Simulation summary

Task: estimate the r²SCAN result for Pd3Zn4 in Immm, no. 71.
Answer: average volume per atom 13.9 A^3/atom

Q: What does r²SCAN+rVV10 give for C3H10Br3HgN in P2_1/c, no. 14?
A: The average Bader charge of N is -1.08 e, the average Bader charge of H is 0.12 e, the average Bader charge of Hg is 0.69 e, the average Bader charge of C is 0.24 e and the average Bader charge of Br is -0.50 e.

Q: What does r²SCAN+rVV10 give for C10H9BrN2O3 in P-1, no. 2?
A: The Vzz at the Br nucleus is 74.7 ×10²¹ V/m², the Br quadrupolar asymmetry parameter ηQ is 0.09, the size of the Br NMR quadrupolar coupling CQ is 558 MHz and the highest zero-field quadrupole resonance frequency of the Br nuclei is 279 MHz.

Q: What does r²SCAN+rVV10 give for BiPt2Te2 in P6_3/mmc, no. 194?
A: The lightness (L*) is 80, the color coordinate a* is 2, the yellowness (b*) is 0.00 and the C* value in CIELAB color space is 2.

Q: What does r²SCAN+rVV10 give for BiS2 in C2/m, no. 12?
A: The C11 is 46.6 GPa, the C12 is 20.8 GPa, the C13 is 10.9 GPa, the C22 is 74.4 GPa, the C23 is 13.0 GPa and the C33 is 40.9 GPa.

Task: estimate the r²SCAN+U result for AgV2(PO4)(P2O7) in C2/c, no. 15.
Answer: magnetization 0.24 T

Q: What does r²SCAN+U+rVV10 give for Cu2NpBr6 in P2_1/c, no. 14?
A: The occupied Br 4p band centre relative to the VBM is -2.35 eV.

Q: What does r²SCAN+rVV10 give for the Mössbauer signal from 119Sn nuclei in SnBrCl in Pnma, no. 62?
A: The isomeric shift of Sn referred to CaSnO3 or SnO2 is 4.02 mm/s, the nuclear quadrupole splitting of Sn is 0.61 mm/s, the Vzz at the Sn nucleus is -6.95 ×10²¹ V/m² and the Sn quadrupolar asymmetry parameter ηQ is 0.56.